aqueous reaction [BF4]⁻ + H2O → HF + [BF3(OH)]⁻, 1 M undissociated species in pure water, implicit solvent only
functional: ωB97M-V/C-PCM//B3LYP-D4
remark: ωB97M-V favors borates' fluorination far too much, to judge by measurements
free energy of reaction ΔGr (T = 25 °C): 50.6 kJ mol⁻¹

SiH3 on N(CH3)2/Mo(110) at a precoverage of 2.7 N(CH3)2/nm², supercell area of 1.12 nm²
functional: r2SCAN+rVV10//rev-vdW-DF2
remark: the same calculation in rev-vdW-DF2 missed its lab check on clean surfaces
formation energy ΔEf with respect to gaseous SiH4 and H2: -2.49 eV
shift in adsorption energy vs. the clean surface (positive if weaker): -0.13 eV